{"compound": "I4/m Nb5Te4(100) on I4/mmm Ca4Bi2O(001)", "method": "r2SCAN+rVV10", "shortest distance across [Å]": 3.36, "interface dipole [eV]": 0.191}
{"compound": "NbSe2(0001)/SiO2(110) (I-42d) interface", "method": "r2SCAN+rVV10", "shortest distance across [Å]": 1.82, "interface dipole [eV]": -1.40}
{"compound": "YSe(100)/GaSb(110) interface, lattice match 2", "method": "r2SCAN+rVV10", "shortest distance across [Å]": 2.90, "interface dipole [eV]": -1.80}
{"compound": "TiN(100)/KSmS2(10-14) interface", "method": "r2SCAN+rVV10", "shortest distance across [Å]": 2.71, "interface dipole [eV]": 0.104}
{"compound": "Ag(100)/MgSe(100) interface", "method": "r2SCAN+rVV10", "shortest distance across [Å]": 2.83, "interface dipole [eV]": 0.650}
{"compound": "Au(111)/La4Ti3O12(0001) interface", "method": "r2SCAN+rVV10", "shortest distance across [Å]": 2.77, "interface dipole [eV]": 1.61}
{"compound": "Fm-3m TiC(100) on Pnma CaTiO3(001)", "method": "r2SCAN+rVV10", "shortest distance across [Å]": 1.42, "interface dipole [eV]": 0.746}
{"compound": "OsSb2(010)/SiO2(100) (P43212) interface", "method": "r2SCAN+rVV10", "shortest distance across [Å]": 1.97, "interface dipole [eV]": -2.75}
{"compound": "Pnma PtGe(001) on I-42m Cu2ZnSiTe4(001)", "method": "r2SCAN+rVV10", "shortest distance across [Å]": 2.45, "interface dipole [eV]": 0.591}
{"compound": "Pd(111)/SiO2(101) (P41212) interface", "method": "r2SCAN+rVV10", "shortest distance across [Å]": 2.16, "interface dipole [eV]": -2.40}
{"compound": "Pm-3m NiAl(110) on C2/m Al2O3(100)", "method": "r2SCAN+rVV10", "shortest distance across [Å]": 2.11, "interface dipole [eV]": 1.04}
{"compound": "Fm-3m Al(100) on P-43m Cu3TaSe4(100)", "method": "r2SCAN+rVV10", "shortest distance across [Å]": 2.53}
{"compound": "Fm-3m Au(111) on I41/amd YVO4(110)", "method": "r2SCAN+rVV10", "shortest distance across [Å]": 2.48, "interface dipole [eV]": 0.320}
{"compound": "WN(10-10)/rhombohedral InSe(0001) interface", "method": "r2SCAN+rVV10", "shortest distance across [Å]": 3.22, "interface dipole [eV]": -0.00844}
{"compound": "P63/mmc Hf(10-10) on I4/mmm Sm2O2Te(101)", "method": "r2SCAN+rVV10", "shortest distance across [Å]": 2.01, "interface dipole [eV]": 2.55}
{"compound": "Ag(100)/Ba3Nb2O8(01-15) interface, lattice match 4", "method": "r2SCAN+rVV10", "shortest distance across [Å]": 2.33, "interface dipole [eV]": 0.967}
{"compound": "Cu(110)/InP(110) interface", "method": "r2SCAN+rVV10", "shortest distance across [Å]": 2.22, "interface dipole [eV]": -0.158}
{"compound": "ZrSi(111)/BaCu2O2(112) interface", "method": "r2SCAN+rVV10", "shortest distance across [Å]": 1.78, "interface dipole [eV]": 0.524}
{"compound": "Ta(111)/K3Sb(10-10) interface", "method": "r2SCAN+rVV10", "shortest distance across [Å]": 2.95, "interface dipole [eV]": 2.25}
{"compound": "NiTe2(0001)/BaPdS2(010) interface", "method": "r2SCAN+rVV10", "shortest distance across [Å]": 3.45, "interface dipole [eV]": 1.28}
{"compound": "Ni3Se2(11-20)/ferroelectric orthorhombic HfO2(110) interface, lattice match 2", "method": "r2SCAN+rVV10", "shortest distance across [Å]": 1.86, "interface dipole [eV]": 0.893}
{"compound": "Im-3m Mo(111) on P-3m1 CaMg2Sb2(0001)", "method": "r2SCAN+rVV10", "shortest distance across [Å]": 2.71, "interface dipole [eV]": 1.10}
{"compound": "PtCoO2(0001)/K3P(0001) interface", "method": "r2SCAN+rVV10", "shortest distance across [Å]": 2.23, "interface dipole [eV]": 3.96}
{"compound": "hexagonal NbN(10-10)/SrO(100) interface", "method": "r2SCAN+rVV10", "shortest distance across [Å]": 2.85, "interface dipole [eV]": 1.63}